We ran r2SCANh on trigonal Ba3MgTa2O9 (#164) and found that its formation energy is -3.3 eV/atom.
When zinc-blende GaAs is calculated with G₀W₀@r2SCAN, the complexity factor of the holes by G0W0 is 2.0, the hole mass by G0W0, in the lightest direction is 0.39 mₑ, the hole mass by G0W0, in the heaviest direction is 0.39 mₑ, the assured complexity factor of the holes by G0W0 is 2.0 and the assured density-of-states mass of the holes by G0W0 is 0.62 mₑ.
When tetragonal ZnGa2GeN4 (#121) is calculated with r²SCAN, the lattice thermal conductivity along a at 300 K by the Boltzmann equation in r2SCAN is 84.78 W/(m K), the lattice thermal conductivity along b at 300 K by the Boltzmann equation in r2SCAN is 84.78 W/(m K), the lattice thermal conductivity along c at 300 K by the Boltzmann equation in r2SCAN is 88.79 W/(m K), the free path beyond which half of the heat is carried at 300 K by the Boltzmann equation in r2SCAN is 332.3 nm, the mean lattice thermal conductivity with one isotope of each element at 300 K by the Boltzmann equation in r2SCAN is 95.47 W/(m K) and the share of the heat-carrying phonons' scattering that is by four-phonon collisions at 300 K by the Boltzmann equation in r2SCAN is 3.2 %.
We ran r²SCAN on orthorhombic Nd2RuC4 (#72) and found that its lowest optical vibration at Γ is 77 cm⁻¹ and its highest vibration at Γ, without the longitudinal shift is 1372 cm⁻¹.
We ran r2SCAN, with independent particles on CaCr2O4 (Pnma) (gap: own, wavelength: 248, period: 100, width: 30, height: 150) and found that its film's refractive index n at 248 nm is 2.86 and its film's extinction coefficient k at 248 nm is 0.47.
We ran r²SCAN on ZrAs (Fm-3m) and found that its resistivity at 300 K of a square wire 8 nm wide in r2SCAN, with any correction for spin-orbit coupling is 47.2 μΩ cm, its Drude lifetime of the electrons at 300 K in r2SCAN, with any correction for spin-orbit coupling is 3.2 fs, its phonon-limited resistivity at 77 K by Ziman's formula in r2SCAN, with any correction for spin-orbit coupling is 7.96 μΩ cm, its plasma energy in r2SCAN, with any correction for spin-orbit coupling is 6.12 eV, its rise of the phonon-limited resistivity with temperature at 300 K in r2SCAN, with any correction for spin-orbit coupling is 0.348 % per K and its ratio of the highest to the lowest resistivity by direction in r2SCAN, with any correction for spin-orbit coupling is 1.00.
We ran perturbation theory (r2SCAN+U) on Pb2Ti4O9F2 (C2/m) and found that its electronic permittivity, as AMSET was given it is 5.3.
We ran r²SCAN on tetragonal Zr4CuGe (#97) and found that its phonon-limited resistivity at 300 K is 100 μΩ cm.
When MgMnTe2 (I-42d) (temperature: 300) is calculated with r²SCAN (remark: without scattering by spins), the lattice thermal conductivity in its best direction at 300 K by the Boltzmann equation in r2SCAN is 12.32 W/(m K), the mean lattice thermal conductivity with one isotope of each element at 300 K by the Boltzmann equation in r2SCAN is 12.53 W/(m K), the lattice thermal conductivity along a at 300 K by the Boltzmann equation in r2SCAN is 12.32 W/(m K), the lattice thermal conductivity along b at 300 K by the Boltzmann equation in r2SCAN is 12.32 W/(m K) and the lattice thermal conductivity along c at 300 K by the Boltzmann equation in r2SCAN is 11.89 W/(m K).
We ran r2SCAN+rVV10 on orthorhombic ScInS3 (#70) and found that its density is 3.86 g/cm³, its energy above competing phases is 61 meV/atom and its cohesive energy is 4.65 eV/atom.
We ran r²SCAN on Ni (Fm-3m) and found that its mean ε2 of the transitions between bands from 800 to 2500 nm is 28.7, its mean absorption of a small sphere in water from 700 to 1350 nm is 3.5 μm² per μm³ and its mean absorption of a small sphere in water from 400 to 700 nm is 12.8 μm² per μm³.
When CdZnTe2 (I-42d) is calculated with r2SCAN with the gap of HSE06, with independent particles, the film's extinction coefficient k at 365 nm is 0.72 and the film's refractive index n at 365 nm is 3.67.
We ran r²SCAN on Tc2RuAl2B2 (Cmmm) and found that its net magnetic moment is 0.0 μB/atom.
We ran AMSET without the carriers' screening of phonons (r2SCAN's bands fitted to HSE06's, with spin-orbit coupling) on orthorhombic BeIn2O4 (#62) and found that its mobility of electrons at 900 K by AMSET is 15 cm²/(V s), its peak power factor with electrons at 900 K by AMSET is 2.5 μW/(cm K²), its Seebeck coefficient with 10¹⁹ electrons per cm³ at 900 K by AMSET is -272 μV/K, its peak figure of merit with electrons at 900 K for an assumed lattice is 0.19, its mobility of electrons at 900 K by AMSET along the second-best axis is 14 cm²/(V s) and its rate at which polar phonons scatter electrons in the pure crystal at 900 K is 361.6 per ps.
We ran r2SCAN+rVV10 on pyrite-type GeN2 (Pa-3) and found that its volume is 8 Å³/atom.
When a CrSi2-type NbGe2(10-11) slab is calculated with r²SCAN, the work function is 4.6 eV.
We ran r²SCAN on ScTiN2 (I41/amd) and found that its density is 4.86 g/cm³, its energy above competing phases is 26 meV/atom, its cohesive energy is 6.61 eV/atom and its states at Fermi level is 0.33 per eV per atom.
When cubic BaScO3 (#221) is calculated with r²SCAN, the calculated band gap is 0.0 eV.
When orthorhombic Li2Ni7Ga3 (#69) is calculated with r²SCAN, the volume is 11 Å³/atom.
We ran r²SCAN on tetragonal RbCaSb (#129) and found that its net magnetic moment is 0.0 μB/atom.
When Mg2CdSeS2 (Cmc21) is calculated with a fit to the RPA's screening (on r2SCAN's bands), the inverse range of the screening is 1.19 Å⁻¹.
When monoclinic ZnCr5Se8 (#12) is calculated with r²SCAN, the net magnetic moment is 1.1 μB/atom.
When orthorhombic LiY2Ti2O5S2 (#71) is calculated with r²SCAN, the bulk modulus is 137 GPa.
We ran r2SCAN+rVV10 on hexagonal LiTaO2 (#194) and found that its formation energy is -2.6 eV/atom.
We ran r²SCAN on a tetragonal FeCo2(001) slab (#123) and found that its surface energy is 2.8 J/m2.
We ran r²SCAN on rhombohedral LiMnCl3 (#148) and found that its bulk modulus is 34 GPa.
We ran r2SCAN+rVV10 on TlAgCd2Se4 (Cm) and found that its net magnetic moment is 0.0 μB/atom.
We ran r²SCAN on a tetragonal CaPr2Sn2(221) slab (#127) and found that its work function is 3.4 eV.
When X2-Sc2SiO5 is calculated with AMSET (on r2SCAN's bands), the mobility of electrons in the photodiode is 4.0 cm²/(V s) and the mobility of holes in the photodiode is 3.6 cm²/(V s).
When triclinic Sr3Ga4O9 (#2) is calculated with r2SCAN's bands fitted to HSE06's (with spin-orbit coupling), the band gap of the bands used, in HSE06 with spin-orbit coupling is 4.64 eV.
We ran the Boltzmann equation for a metal (on r2SCAN's electron-phonon coupling, with PBEsol's spin-orbit correction) on BiCu3S4 (Pmn21) and found that its mean free path of electrons at 300 K in r2SCAN, with any correction for spin-orbit coupling is 1.3 nm, its phonon-limited resistivity at 300 K is 226.31 μΩ cm, its resistivity at 300 K of a square wire 8 nm wide in r2SCAN, with any correction for spin-orbit coupling is 184.0 μΩ cm, its Drude lifetime of the electrons at 300 K in r2SCAN, with any correction for spin-orbit coupling is 5.0 fs, its ratio of the highest to the lowest resistivity by direction in r2SCAN, with any correction for spin-orbit coupling is 1.85 and its phonon-limited resistivity at 300 K along the best direction in r2SCAN, with any correction for spin-orbit coupling is 161.04 μΩ cm.
When a Heusler ErCu2In(331) slab is calculated with r²SCAN, the work function is 3.5 eV.